First-principles data

Compound & System & Method & Remark & Frozen-geometry removal energy E_rem of neutral MoCl2 [eV] \\
\hline
initially bare Mo(110), then modified (added Cl: 4.8 per nm²) & recoil ejection of MoCl2 from the surface, kick along the outward normal to the group MoCl2 as a whole with ligands that it shared with its neighbours, which has 10 Mo-Mo and 4 Cl-Mo bonds to the surface and whose Mo lies 1.82 Å below the highest atom, 0.84 nm² cell at 0 K & DFT-r2SCAN & this method missed its lab check on differences between elements' cohesive energies & 10.20 \\